DFT results

crystal & functional & remark & result \\
\hline
diffusion of H along the (10-11)[1-210] symmetric tilt GB in hcp Ru & PBEsol & the same calculation in r2SCAN missed its lab check & activation energy including any defect formation (along [1-210]) 0.43 eV; activation energy including any defect formation (along [10-1-2]) 0.74 eV; activation energy in the easiest direction minus the bulk's -0.16 eV; activation energy in the easiest direction minus the bulk's, plus the segregation energy -0.23 eV \\
Ni grain boundary diffusion along the Σ9 (221)[1-10] symmetric tilt boundary in fcc Cu & PBEsol & the same calculation in r2SCAN missed its lab check & activation energy including any defect formation (along [1-10]) 1.16 eV; activation energy including any defect formation (along [11-4]) 1.16 eV; activation energy in the easiest direction minus the bulk's -1.22 eV; activation energy in the easiest direction minus the bulk's, plus the segregation energy -1.21 eV \\